First-principles data

| formula | symmetry | case | method | remark | result |
|---|---|---|---|---|---|
| VSi2 | P6222 | free-standing 0.97 nm diameter [2-1-10] nanowire, 27 atoms per repeat, as V9Si18 | RPBE on rescaled r2SCAN geometries | partly reconstructed from the ideal cut | largest atomic moment, m_max 1.31 μB; lowest site magnetic moment (largest moment taken as positive) -0.07 μB; net total of the atom-resolved magnetic moments (27-atom cell) 3.28 μB |
| Si0.5Ge0.5(100)-(2×1), with one Cl on each dimer atom | - | etch step (*GeCl)(*Si)2SiCl + H(g) → Si-H-Si, with the radical bridging the two atoms whose bond has parted (H• breaking the Si-Si back bond), at a site where one Si atom starts bonded to Cl at 2.05, Si at 2.35, Si at 2.36, Ge at 2.47 Å, 1.22 nm² cell | r2SCAN+rVV10 | its electronic state is in doubt; one random arrangement of the alloy | new Si–H bond length in the product 1.68 Å |